Computed values

1. AgCrTe2(11-20) (space group R-3m), d_slab = 7.9 Å: HSE calculated electronic band gap 0.35 eV
2. LiLa2FeO6 (space group R-3), Fe(Li)^0, cell size N_atoms = 40: HSE (remark: not the ground state; doubtful) calculated largest gap near E_F 1.206 eV
3. ScHfIrPd (space group F-43m): HISS+SOC calculated electronic band gap 0.00 eV
4. HfTiGe(001) (space group I4/mmm), d_slab = 22.1 Å: r2SCAN+SOC WF 3.31 eV
5. ordered Hf0.25Zr0.5Ti0.25O2 (space group C2/m), H(O) (next to 1 Hf and 2 Zr), 1 of 24 replaced: PBEsol+DMFT largest long-lived d-shell local moment in the paramagnetic state 0.972 Bohr magnetons, largest instantaneous d-electron local moment 1.369 Bohr magnetons
6. HfSb2 (space group I4/mcm), (101) surface, 6.8 Å film: HSE (remark: doubtful: it includes the strain energy of another functional's geometry) E_surf 0.84 J/m2
7. Zr10MnSb5 (space group C2), V(Sb)^0 (next to 10 Zr), cell size N_atoms = 32: DFT-LDA DOS near E_F (about ±0.4 eV) 0.985 states/eV per atom, near-E_F spin polarization 1.82 %, total magnetic moment per cell 4.779 Bohr magnetons, max. atomic spin moment m_s 3.042 Bohr magnetons
8. Ti (space group C2/m), Ta(Ti) (site 1 of 2), 1 of 36 replaced: r2SCAN+SOC DOS near E_F (about ±0.4 eV) 1.263 states/eV per atom
9. AmCl3(0001) (space group P63/m), d_slab = 4.1 Å: GGA-PBEsol E_surf 0.09 J/m2
10. Sc2Pd3Al(10-10) (space group P-3m1), d_slab = 7.8 Å: r2SCAN+D3(BJ) calculated electronic band gap 0.00 eV
11. SrZrO3 (space group Imma): HSE calculated electronic band gap 5.15 eV
12. PdTl2Br2Cl4(100) (space group I4/mmm), d_slab = 6.9 Å: vdW-DF-C09 (remark: doubtful: it includes the strain energy of another functional's geometry) E_surf 0.26 J/m2
13. AgZn2GaS4(100) (space group I-42m), d_slab = 5.5 Å: HSE calculated smallest direct gap 2.654 eV
14. Sr4Zn (space group Pm-3m), Ga(Zn), 1 of 8 replaced: BEEF-vdW DOS near E_F (about ±0.4 eV) 1.341 states/eV per atom
15. K2Sn3Te5 (space group C2/m), (010) surface, 9.0 Å film: HSE ionisation energy 4.73 eV
16. ordered In0.75Ga0.25Te0.5Se0.5 (space group Pm), 2D sheet, thickness 1 layer: HSE06+BSE E_B of the lowest-lying direct exciton 0.496 eV, first bright exciton energy E_X 1.483 eV